First-principles data

Task: estimate the r2SCAN meta-GGA result for AgCd$_2$Sc in Fm-3m.
Answer: ΔH$_f$ -0.2 eV per atom

Task: estimate the SOGGA result for Al$_4$Cu$_2$IrPt in P3m1.
Answer: ΔH$_f$ -0.6 eV per atom

Task: estimate the r²SCAN+D3(BJ) result for In₂GaAlSb₄ in Pmm2 (remark: doubtful: it includes the strain energy of another functional's geometry).
Answer: ΔH$_f$ -0.2 eV per atom

Q: What does r2SCAN meta-GGA give for B5N2PAs2 in R3m?
A: The ΔH$_f$ is -0.1 eV per atom.

Task: estimate the DFT (PBEsol) result for K2YO6Br in Fm-3m.
Answer: ΔH$_f$ -1.4 eV per atom

Q: What does MS1 give for La2W4Si3GeC2 in I4mm?
A: The ΔH$_f$ is -0.3 eV per atom.

Q: What does PET-MAD-S 1.6 (machine-learned potential) give for InTe$_2$Y in Amm2?
A: The ΔH$_f$ is -1.1 eV per atom.

Q: What does HSE06 hybrid DFT give for C$_2$Ge$_3$Sn$_5$ in Cm?
A: The ΔH$_f$ is 0.5 eV per atom.

Q: What does optB88-vdW give for CaIn$_2$Pt in Cmcm (remark: doubtful: it includes the strain energy of another functional's geometry)?
A: The ΔH$_f$ is -0.7 eV per atom.

Task: estimate the LAK result for AsFeTe in P2$_1$/c.
Answer: ΔH$_f$ 0.1 eV per atom

Task: estimate the HSE06 hybrid DFT result for Au$_5$La in P4/mmm.
Answer: ΔH$_f$ -0.3 eV per atom

Task: estimate the r2SCAN meta-GGA result for IrNiPtTi in Pmmm.
Answer: ΔH$_f$ -0.7 eV per atom

Task: estimate the HSE06 hybrid DFT result for Cd$_3$O$_6$Sn$_2$Zn in C2.
Answer: ΔH$_f$ -1.0 eV per atom

Q: What does HSE06 hybrid DFT give for AuGe$_2$Zr in P4/nmm?
A: The ΔH$_f$ is -0.5 eV per atom.

Task: estimate the MACE-MPA-0 (machine-learned potential) result for Nb$_2$O$_7$Sr$_2$ in C2/m.
Answer: ΔH$_f$ -3.0 eV per atom

Q: What does RPA@r²SCAN give for Ta4Cr in I4/m (remark: doubtful: it includes the strain energy of another functional's geometry)?
A: The ΔH$_f$ is 0.0 eV per atom.

Q: What does r2SCAN meta-GGA give for InNi$_2$PdSb in P3m1?
A: The ΔH$_f$ is -0.2 eV per atom.

Q: What does DFT-LDA give for Ag$_4$S$_2$SeSn$_2$Te$_3$ in P1?
A: The ΔH$_f$ is -0.1 eV per atom.

Task: estimate the SevenNet-0 (machine-learned potential) result for Hf2NiAu in P4mm.
Answer: ΔH$_f$ -0.4 eV per atom

Q: What does WC give for Nb$_6$NiPt in Pm-3 (remark: doubtful: it includes the strain energy of another functional's geometry)?
A: The ΔH$_f$ is -0.2 eV per atom.

Task: estimate the r²SCAN+rVV10 result for InLaMgSc in F-43m.
Answer: ΔH$_f$ -0.4 eV per atom

Q: What does r2SCAN meta-GGA give for BaMgPd$_2$ in R-3m?
A: The ΔH$_f$ is -0.6 eV per atom.

Q: What does SevenNet-0 (machine-learned potential) give for Mg2CaBN3 in P63/mmc?
A: The ΔH$_f$ is -0.9 eV per atom.

Q: What does DFT-LDA give for Cd3ZnS3Te in Pm?
A: The ΔH$_f$ is -0.6 eV per atom.

Task: estimate the HSE06 hybrid DFT result for Mg$_2$S$_3$SeZn$_2$ in R3m.
Answer: ΔH$_f$ -1.2 eV per atom

Task: estimate the HSE06+D3(BJ) result for BiInS$_3$ in Cmc2$_1$.
Answer: ΔH$_f$ -0.6 eV per atom

Task: estimate the DFT-LDA result for FeGa$_2$Se$_4$ in I-42m (remark: doubtful: it includes the strain energy of another functional's geometry).
Answer: ΔH$_f$ -0.4 eV per atom

Task: estimate the MS0 result for Al7P5Sb2 in R3m (remark: doubtful: it includes the strain energy of another functional's geometry).
Answer: ΔH$_f$ -0.6 eV per atom

Q: What does SCAN give for Ir$_2$NbW in Pmmm (remark: doubtful: it includes the strain energy of another functional's geometry)?
A: The ΔH$_f$ is -0.5 eV per atom.

Task: estimate the PET-OMat-S (machine-learned potential) result for SrAu5Zn in I-4m2.
Answer: ΔH$_f$ -0.4 eV per atom

Q: What does DFT-LDA give for TiIr in Pmma (remark: doubtful: it includes the strain energy of another functional's geometry)?
A: The ΔH$_f$ is -0.9 eV per atom.

Task: estimate the r2SCAN meta-GGA result for Au$_4$BrClK$_2$Rb$_4$ in Imm2.
Answer: ΔH$_f$ -0.9 eV per atom